When Ni3SrB3 [P-1] is calculated with r2SCAN meta-GGA, the energy of formation is -0.3 eV per atom.